Simulation summary

Within HSE06 hybrid DFT, a neutral Pd-on-Zn antisite (next to 4 Pd and 4 Zn) in TiPdZn2 (F-43m) (32-atom cell, from the pure elements) (remark: doubtful: it includes the strain energy of another functional's geometry) is found to have a formation energy of -0.02 eV. Within r²SCAN+rVV10, a neutral vacancy on the I sublattice (site 2 of 2) in SnI₂O₆F₂ (P2₁) (supercell size: 44 atoms, reference: pure elements) is found to have a formation energy of 4.25 eV. Within r2SCAN meta-GGA, a neutral vacancy on the Zr sublattice (next to 2 Ge and 2 P) in Zr₄GeP₂ (P2₁/m) (supercell size: 28 atoms, reference: pure elements) is found to have a formation energy of 3.23 eV. Within DFT-LDA, a neutral vacancy on the Ru sublattice in Mo₃Ru₂Ni (P6̄m2) (supercell size: 54 atoms, reference: pure elements) (remark: doubtful: it includes the strain energy of another functional's geometry) is found to have a formation energy of 3.31 eV. Within vdW-DF2, neutral antisite Mo on the Zr sublattice in ZrNbMo (Imma) (supercell size: 36 atoms, reference: pure elements) (remark: doubtful: it includes the strain energy of another functional's geometry) is found to have a formation energy of 0.60 eV. A neutral vacancy on the Mg sublattice (14-fold site) in Mg₅AgZn₂ (Fmmm) (supercell size: 32 atoms, reference: pure elements) was studied in r2SCAN meta-GGA, where its formation energy equals 1.30 eV. A neutral Nb-on-Co antisite in Nb3Co (Pm-3n) (32-atom cell, Nb-rich) was studied in r²SCAN+SOC, where its formation energy equals 0.63 eV. A neutral N interstitial in Hf6O (P-31m) (28-atom cell, Hf-rich) was studied in MS-PBEl (remark: doubtful: it includes the strain energy of another functional's geometry), where its formation energy equals -3.44 eV. Within r2SCAN meta-GGA, a neutral Te-on-Sn antisite (next to 2 Sb, 2 Se and 2 Te) in Sn4Sb2TeSe (Fmm2) (32-atom cell, from the pure elements) is found to have a formation energy of 0.41 eV. Neutral antisite Si on the Al sublattice in KAlSiO₄ (I4̄) (supercell size: 28 atoms, reference: pure elements) was studied in HSE06 hybrid DFT (remark: doubtful: it includes the strain energy of another functional's geometry), where its formation energy equals 3.93 eV. Neutral antisite Cu on the Mg sublattice in MgZrRhCu (F4̄3m) (supercell size: 32 atoms, reference: pure elements) was studied in r2SCAN meta-GGA, where its formation energy equals 0.89 eV. Within optB88-vdW, a neutral vacancy on the Sr sublattice in SrZn₃Sb₃ (R3̄) (supercell size: 28 atoms, reference: pure elements) (remark: doubtful: it includes the strain energy of another functional's geometry) is found to have a formation energy of 3.13 eV. A neutral H interstitial defect in Mg₃Pd₂Ag₃ (P6̄2m) (supercell size: 24 atoms, reference: pure elements) was studied in MACE-MPA-0 (machine-learned potential), where its formation energy equals 0.11 eV. Within HSE06 hybrid DFT, neutral antisite Ag on the Te sublattice (next to 1 Ag and 3 Pt) in Pt₃Ag₃Te₈ (R3̄m) (supercell size: 28 atoms, reference: pure elements) (remark: doubtful: it includes the strain energy of another functional's geometry) is found to have a formation energy of 1.48 eV. Neutral antisite Pd on the Hf sublattice in HfPdSi (Pnma) (supercell size: 24 atoms, reference: pure elements) was studied in SCAN (remark: doubtful: it includes the strain energy of another functional's geometry), where its formation energy equals 2.07 eV. A neutral vacancy on the N sublattice (next to 1 Al, 2 Ga and 1 In) in InGa₅Al₂N₈ (P4̄m2) (supercell size: 32 atoms, reference: pure elements) was studied in PET-OMAD-S (machine-learned potential), where its formation energy equals 2.40 eV. Neutral antisite Mg on the Ir sublattice (6-fold site) in MgIr₂ (P6₃/mmc) (Ir-rich environment, 36 atoms per supercell) was studied in MACE-MPA-0 (machine-learned potential), where its formation energy equals 0.54 eV. Within rMS-RPBEl, a neutral vacancy on the Sr sublattice in Sr₂Au₄GaAl₃ (P4̄m2) (supercell size: 30 atoms, reference: pure elements) (remark: doubtful: it includes the strain energy of another functional's geometry) is found to have a formation energy of 3.26 eV. Neutral antisite Si on the Ni sublattice (next to 3 Ge and 3 Ni) in Sr₂Ni₄GeSi (P3̄m1) (supercell size: 32 atoms, reference: pure elements) was studied in HSE06 hybrid DFT (remark: doubtful: it includes the strain energy of another functional's geometry), where its formation energy equals 0.04 eV. Neutral antisite Zn on the Pt sublattice in ScPt₂Zn₃ (P6/mmm) (supercell size: 36 atoms, reference: pure elements) was studied in DFT-LDA (remark: doubtful: it includes the strain energy of another functional's geometry), where its formation energy equals 0.88 eV. Within r2SCAN meta-GGA, neutral antisite Sc on the Mg sublattice in MgSc₂Ru₄Al (P4/mmm) (supercell size: 32 atoms, reference: pure elements) is found to have a formation energy of -1.68 eV. Within OFR2, the neutral W self-interstitial in NbW₃S₆Se₂ (P6̄m2) (supercell size: 36 atoms, reference: pure elements) (remark: doubtful: it includes the strain energy of another functional's geometry) is found to have a formation energy of 1.95 eV. A neutral N interstitial defect in Zr₅Si₂As (Fmmm) (supercell size: 32 atoms, reference: pure elements) was studied in r2SCAN meta-GGA, where its formation energy equals -2.64 eV. Within GAM, a neutral vacancy on the Al sublattice in MoCo₂Al (P4/mmm) (supercell size: 32 atoms, reference: pure elements) (remark: doubtful: it includes the strain energy of another functional's geometry) is found to have a formation energy of 4.07 eV. Within GGA-PBEsol, a neutral vacancy (14-fold site) in A15 Fe (supercell size: 32 atoms, reference: pure elements) is found to have a formation energy of 2.27 eV. Within DFT-LDA, a neutral vacancy on the P sublattice in Ca₂MgPAs (Cmc2₁) (supercell size: 30 atoms, reference: pure elements) (remark: doubtful: it includes the strain energy of another functional's geometry) is found to have a formation energy of 3.69 eV. A neutral vacancy on the Ag sublattice (site 2 of 5) in Ag₁₂Ga₃Sn (P4/mmm) (supercell size: 32 atoms, reference: pure elements) was studied in BEEF-vdW (remark: doubtful: it includes the strain energy of another functional's geometry), where its formation energy equals 0.27 eV. A neutral Li interstitial defect in Sn₄Ge₃ (P1) (Ge-rich environment, 28 atoms per supercell) was studied in DFT-LDA (remark: doubtful: it includes the strain energy of another functional's geometry), where its formation energy equals -0.55 eV. Neutral antisite Zn on the Co sublattice in Sc₄CoZnGa₂ (R3̄m) (supercell size: 32 atoms, reference: pure elements) was studied in r2SCAN meta-GGA, where its formation energy equals -0.08 eV. Within vdW-DF2, neutral antisite P on the Ru sublattice in EuRu₂P₂ (I4/mmm) (supercell size: 25 atoms, reference: pure elements) (remark: doubtful: it includes the strain energy of another functional's geometry) is found to have a formation energy of 3.27 eV. A neutral Ge vacancy (site 1 of 3) in La2Pt3InGe4 (P-4m2) (30-atom cell, from the pure elements) was studied in HSE06 hybrid DFT (remark: doubtful: it includes the strain energy of another functional's geometry), where its formation energy equals 1.66 eV. Within r2SCAN meta-GGA, neutral antisite Ag on the Mo sublattice in MoPt₂Ag (P4/mmm) (supercell size: 32 atoms, reference: pure elements) is found to have a formation energy of 1.85 eV.